r2SCAN run on CaRu₂As₂ in I4/mmm, no. 139 finished: mean Bader atomic volume of calcium = 13.7 Å^3, mean Bader atomic volume of ruthenium = 18.7 Å^3, mean Bader atomic volume of arsenic = 19.7 Å^3
r2SCAN+rVV10 run on C₁₄H₂₈N₂O₈ in P1̄, no. 2 finished: mean Bader atomic volume of carbon = 7.4 Å^3, mean Bader atomic volume of hydrogen = 5.2 Å^3, mean Bader atomic volume of oxygen = 16.7 Å^3, mean Bader atomic volume of nitrogen = 8.7 Å^3
r2SCAN run on Cu₂Hg₂SF₆ in Fd3̄m, no. 227 finished: mean Bader atomic volume of copper = 8.9 Å^3, mean Bader atomic volume of mercury = 19.3 Å^3, mean Bader atomic volume of sulfur = 19.4 Å^3, mean Bader atomic volume of fluorine = 13.2 Å^3
r2SCAN run on Pt3Cu2 in P-3m1 finished: mean Bader atomic volume of platinum = 16.2 Å^3, mean Bader atomic volume of copper = 10.8 Å^3